Simulation summary

Formula; Space group; Theory; Nearest neighbours (Sn–Se) [Å]; Nearest neighbours (Te–Se) [Å]
monoclinic SnTeSe4; No. 10; r2SCAN+rVV10; 2.72; 2.80